With r²SCAN molecular dynamics, we obtain for the recoil ejection of HfBr from the surface of hydroxylated monoclinic HfO2(001), with 7.6 bridging OH per nm², then modified (OH replaced by Br: 0.9 per nm²) (kick along the outward normal to the group HfBr as a whole, which has 6 Hf-O bonds to the surface and whose Hf lies 2.44 Å below the highest atom, 1.06 nm² cell at 0 K, one trajectory after a recoil of 17.0 eV, the departing fragment being the kicked atoms with any ligands that hung on them, less any that have broken away) (remark: may be off, as the trajectory didn't conserve energy well) a magnetic moment within the departing fragment's atomic spheres (at 14.8 fs) of 0.00 μB, a magnetic moment within the departing fragment's atomic spheres (at 31.3 fs) of 0.00 μB, a magnetic moment within the departing fragment's atomic spheres (at 47.8 fs) of 0.00 μB, a magnetic moment within the departing fragment's atomic spheres (at 65.8 fs) of 0.00 μB, a magnetic moment within the departing fragment's atomic spheres (at 88.3 fs) of 0.00 μB and a magnetic moment within the departing fragment's atomic spheres (at 115.3 fs) of 0.00 μB.